Calculated properties

| Compound | Case | Theory | Remark | Highest temperature of the ALD window (scanned from 50 to 400 °C) [°C] |
|---|---|---|---|---|
| thermal ALD of MoSi2 on Mo/Si-terminated tetragonal MoSi2(110) from MoF6, then SiHCl3, then H2 | doses: 10 Pa for 2 s then 100 Pa for 10 s then 100 Pa for 10 s, with 5 s purges | a mean-field microkinetic model on RPBE//rev-vdW-DF2 (worse than guessing on published processes) | this model missed its lab check; some by-products' volatility is assumed; saturation is unsure, as dense layers rebuild the surface; the window has gaps; a dose's limit may be the assumed depth at some temperatures; near this end, etching may be this functional's error | 350 |
| thermal ALD of Ni on Ni(111) from Ni(dmap)2, then O2, then CH3OH | doses: 10 Pa for 2 s then 100 Pa for 10 s then 100 Pa for 10 s, with 5 s purges, dmap: 1-dimethylamino-2-propoxide | a mean-field microkinetic model on rev-vdW-DF2 (worse than guessing on published processes) | this model missed its lab check; may miss an oxide, with no Hubbard U; the model has no sink for the precursor's carbon, so any that stays limits growth; no sign that the precursor is stable; saturation is unsure, as dense layers rebuild the surface; rests on which adsorbates are assumed to crowd each other; the precursor may go on decomposing, so the real window may end far lower; the film may be impure; the window has gaps; near this end, growth that counts as self-limited may still rise with the dose | 400 |